1. H2S + holey h-BN system (one molecule on a free-standing single layer, six atoms of one ring removed, 6 rim atoms bearing one H apiece): r2SCAN+rVV10 ΔE_ZPE from the free gas to the transition state for permeation 0.096 eV
2. an adlayer of RuCp on Ru/Si-terminated CsCl-type RuSi(110), 0.97 nm² cell: optB88-vdW//rev-vdW-DF2 (remark: not checked against measurements) average formation energy per adsorbate at a coverage of 1.0 nm⁻², relative to bulk Ru and gas-phase CH4 and H2 5.32 eV, average formation energy per adsorbate at a coverage of 3.1 nm⁻², relative to bulk Ru and gas-phase CH4 and H2 5.29 eV, average formation energy per adsorbate at a coverage of 4.1 nm⁻², relative to bulk Ru and gas-phase CH4 and H2 5.57 eV
3. ceria (CeO2), Cu in an interstitial position: hybrid DFT (HSE06) (remark: a lower state may be missing; this method missed its lab check on levels) ZPL position for electron capture by a center of charge +2 1.90 eV, E_rel (e⁻ capture at q = +2) 1.15 eV, avg. phonon energy (e⁻ capture at q = +2) 43 meV, lower limit on the Huang–Rhys factor for electron capture by a center of charge +2 26.4, classical nonradiative multiphonon (NMP) barrier for electron capture in charge state +2 0.12 eV, emission peak energy for radiative electron capture in charge state +2 0.75 eV
4. O3 adsorbed on Ru(0001) bearing a monolayer H overlayer in fcc hollows, intact molecule, surface coverage 0.99 nm^-2: vdW-DF2 (remark: at best metastable, as a reacted form is lower in r2SCAN+rVV10; a bond of the surface opens) closest bonding distance of adsorbate O to surface Ru 2.07 Å
5. bixbyite In2O3, Be on the In site, net charge -1, at the In lattice position having 6 O atoms 2.13 to 2.23 Å away: DFT (r2SCAN) average net Bader charge of 2 oxygen atoms at a distance of 1.6 Å from the defect centre -1.44 e, Bader charge on a single O atom at 1.7 Å from the defect centre -1.43 e, average net Bader charge of 2 oxygen atoms at a distance of 2.9 Å from the defect centre -1.27 e, Bader charge on a single O atom at 3.1 Å from the defect centre -1.26 e, average net Bader charge of 2 indium atoms at a distance of 3.2 Å from the defect centre 1.92 e, average net Bader charge of 2 indium atoms at a distance of 3.3 Å from the defect centre 1.92 e
6. (101)-oriented alpha-cristobalite SiO2 with 4.9 Q3 Si-OH surface sites per nm², band of the Si-O stretch of O bonded to two Si (mixed with the O-Si stretch of SiH3 bonded to O; one mode per cell) at the reacting site after the step O-H* + SiH3(NiPr2) → O-SiH3* + HNiPr2, supercell cross-section 1.6 nm²: DFT (PBEsol) (remark: not checked against measurements; the product may have lower forms; rough, from few k-points) infrared band strength per cell, summed over the two in-plane axes 99 km/mol
7. adsorbate-free W (110) facet, C atom (in C8H13Pt; bonded to H, 2 C and Pt) of reacted Pt(MeCp)Me3 (split into C8H13Pt (on W) and CH3 (on W)), θ = 0.88 nm⁻²: r2SCAN on r2SCAN+rVV10 geometries (remark: other products may be lower) ground-state q_Bader(C) -0.06 e, final-state partial charge on C from Bader analysis, including the charge of the core hole -1.23 e, Bader electrons gained by the adsorbate upon core-hole creation (overestimates the charge transfer) 0.87
8. InGaZnO4 in a low-density amorphous state at 5.53 g/cm³, 10 non-hydroxyl O atoms (those within 4 Å of the defect) at interstitial H (charge +1; as a hydroxyl; nearest metals Ga at 2.4 Å, In at 2.7 Å, Ga at 2.8 Å, Zn at 2.9 Å and In at 3.5 Å): DFT (r2SCAN) (remark: not checked against measurements; a learned potential made the glass; without the cell's charged background, about 0.2 eV higher per unit of positive charge) average O 1s XPS binding-energy shift (initial-state approximation, referenced to the same atoms without the defect) 0.01 eV
9. third saddle point along the reaction coordinate for Si–Sn cleavage by HF2⁻ in water (SiGeSn modeled as a SiH2(OH)-SnH3 cluster), 3 further explicit waters, etchant at 1 mol/L, direct path with no adduct; at this point: H transfer: ωB97M-V/SMD//B3LYP-D4 IAO charge on the central Si atom 1.46 e, net atomic charge of the leaving Sn from IAO population analysis -0.18 e
10. thermal ALD of Mo on Mo(321) from MoH2Cp2, then N2H4, doses: 10 Pa for 2 s then 100 Pa for 10 s, with 5 s purges: a mean-field microkinetic model on optB88-vdW//rev-vdW-DF2 (worse than guessing on published processes) (remark: this model missed its lab check; every site acts as a step edge in the model; the precursor already loosens a ligand as it lands; the model has no sink for the precursor's carbon, so any that stays limits growth; saturation is unsure, as dense layers rebuild the surface; no growth of Mo, with solid C favoured; that may be false, as this functional puts deposition too far uphill) net per-cycle Mo growth at 200 °C 0.00 atoms/nm², net per-cycle Mo growth at 300 °C 0.021 atoms/nm²
11. CH4 on fluorinated TiO2(101) (anatase) carrying 5.2 terminal F and 5.2 bridging F per square nanometre, intact molecule, surface coverage 0.86 nm^-2: RPBE-D3//r2SCAN+rVV10 (remark: not checked against measurements) adsorption energy E_ads (negative = exothermic) -0.14 eV
12. (001)-cut slab of θ-Al2O3 (C2/m) with 6 cationic layers and vacuum on both sides, orientation referred to a 11.8 Å × 2.9 Å × 5.6 Å cell, 2×1 periodic cell, after adsorption of 2 HCl per 34 Å² on each face: r2SCAN+rVV10 (remark: not checked against measurements; sensitive to the arrangement of H; the k-mesh can miss a band edge) mean electron affinity χ of the two faces, referenced to the bulk conduction band minimum 2.71 eV
13. polar Pca2_1 HfO2(001) slab between the (111) faces of two gold electrodes shorted together, 8 cation planes thick, fcc Au strained to fit the film, abrupt single-domain model, polarization counted from cubic fluorite, at the interface that the polarization points away from: r2SCAN+rVV10 (remark: not checked against measurements; an electrode reconstructed; the film reconstructed here) interfacial O–Au contact density (O in the film, Au in the electrode) 7.6 per nm², smallest interatomic separation between film-side O and electrode-side Au 2.12 Å, interatomic distance averaged over O(film)···Au(electrode) contacts 2.22 Å, interfacial Hf–Au contact density (Hf in the film, Au in the electrode) 10.2 per nm², smallest interatomic separation between film-side Hf and electrode-side Au 3.46 Å, interatomic distance averaged over Hf(film)···Au(electrode) contacts 3.59 Å
14. gas-phase reaction Ca(NH2)2 → Ca(NH2) + NH2: a collision-limit estimate on r2SCAN-D4//PBE0-D3(BJ) (remark: not checked against measurements) log10 k_∞ (s⁻¹), upper bound, 200 °C -17.1, log10 k_∞ (s⁻¹), upper bound, 300 °C -11.2, log10 k_∞ (s⁻¹), upper bound, 400 °C -7.0
15. hydroxylated monoclinic ZrO2(-111) with 4.5 bridging OH nm⁻², reaction Ru(tmm)(CO)3 → Ru(tmm)(CO)2* + CO (Ru(tmm)(CO)3 = tricarbonyl(trimethylenemethane)ruthenium) at a full inhibitor layer of butanal (bound by butanal + H* → C4H9O*; 3.0 per nm²), less one molecule per cell,, surface cell area 1.33 nm², p = 10 Pa: transition-state theory on HSE06-D3(BJ)//r2SCAN+rVV10 (remark: not checked against measurements; with estimated vibrations) log10 of the net rate per site in s⁻¹ at 150 °C, ignoring competing reactions -13.1, log10 of the net rate per site in s⁻¹ at 250 °C, ignoring competing reactions -10.9, log10 of the net rate per site in s⁻¹ at 350 °C, ignoring competing reactions -9.3
16. hexagonal MoP [P-6m2], Co diffusing by the vacancy mechanism, Mo-site substitutional–vacancy pair, vacancy also on the Mo site: PBEsol on r2SCAN geometries (remark: not checked against measurements; activation energies built on it missed their lab check) migration energy in the (001) plane 3.90 eV, upper bound on the 3D migration barrier 4.52 eV, highest saddle-point energy for solute jumps, relative to the most stable solute–vacancy pair 1.24 eV
17. P-doped Si3Ge (P-4m2, 2.08% of Si sites substituted, 7.5×10²⁰ cm⁻³), ordered alloy, periodic array of neutral dopants, site beside 4 Si, at the undoped r2SCAN lattice, site symmetry -42m, no spin-orbit coupling: TASK on r2SCAN geometries (remark: the same calculation in HSE06 missed its lab check; another form is close in energy, and other methods may prefer it; the sampled k-points may miss some valleys) optical effective mass of the undoped host with the same number of electrons added in a jellium background 0.432 m0, unscreened plasma energy E_p of the undoped host with an equal conduction-electron density on a uniform positive background 1.55 eV
18. aqueous cleavage of the Si-O bond of Si(OH)F2-OSiH3 (a cluster model of SiO2) by water (helped by acetic acid), 3 additional explicit H₂O, etchant at 1 mol L⁻¹, associative reaction path: PBE0-D3(BJ)/SMD//B3LYP-D4 (remark: this method missed its lab check) ΔG‡ at 25 °C (maximum rise in G from the reactants or any prior minimum) 40.8 kJ mol⁻¹, log10(k_Eyring/s⁻¹) per bond at 25 °C with 1 mol/L etchant 5.6
19. gaseous MoCl5(NCMe), NCMe: acetonitrile: PBE0-D3(BJ) shortest Mo-Cl distance, centre to ligand 2.240 Å, d_max(Mo-Cl), center to ligand 2.313 Å, Mo-N bond length (central atom to ligand) 2.219 Å, intrinsic atomic orbital charge on the central Mo 1.24 e, Bader partial charge on the Mo centre 2.20 e
20. gaseous InH2I, name: dihydridoiodoindium: binary-encounter-Bethe (BEB) theory on Hartree-Fock orbitals with an ωB97M-V threshold (remark: not checked against measurements) electron-impact total ionization cross section (TICS) at 70 eV 10.1 Å², electron-impact total ionization cross section (TICS) at 100 eV 9.44 Å², electron-impact total ionization cross section (TICS) at 200 eV 7.19 Å², electron-impact total ionization cross section (TICS) at 500 eV 4.18 Å², electron-impact total ionization cross section (TICS) at 1000 eV 2.54 Å²
21. gas-phase dissociative electron attachment e⁻ + AlCl(NEtMe) → AlCl⁻ + NEtMe: B2GP-PLYP-D3(BJ)//ωB97X-D3(BJ) (remark: not checked against measurements) reaction threshold energy from thermochemistry at 0 K 1.82 eV
22. TS for the gas-phase reaction of Al(CH3)3 with Si(NH2)(OSiH3)3 to give Al(CH3)2(NH2) and Si(CH3)(OSiH3)3, singlet path; second reactant: a molecular model of an amino group on oxide; surface modeled: silicon oxynitride: ωB97X-D3(BJ) interatomic distance R(Al-C) of the cleaving bond 2.11 Å, Al–C Mayer BO (bond being broken) 0.59, interatomic distance R(Si-N) of the cleaving bond 1.87 Å, Si–N Mayer BO (bond being broken) 0.90, bond-forming Al···N distance 1.93 Å, MBO of the forming Al–N bond 0.64
23. c-Si, substitutional Re dopant, charge +1, spin 1, about Td symmetry, nucleus: Si with 3 Si at 2.37 Å and 1 Re at 2.41 Å, 2.41 Å from the atom with the most spin, mean of 4 alike: r2SCAN on HSE06 geometries net unpaired spin inside the atomic Voronoi polyhedron 0.002 electrons
24. amorphous In-Ga-O with In:Ga = 1:2, O vacancy (charge +1; the missing O was bonded to 1 In and 2 Ga; nearest metals Ga at 1.5 Å, Ga at 1.9 Å, In at 2.4 Å, Ga at 3.5 Å and Ga at 3.5 Å): DFT (r2SCAN) (remark: not checked against measurements; a learned potential made the glass; this form is never the stable one in HSE06) standard deviation of the full EPR spectrum due to In, Ga and H hyperfine splittings 60.4 mT, root-mean-square width of the entire electron spin resonance spectrum arising from indium, gallium and hydrogen hyperfine interactions (neglecting the nucleus that broadens it most) 25.6 mT, participation ratio (PR) of the spin density as a fraction of a roughly 180-atom cell 0.048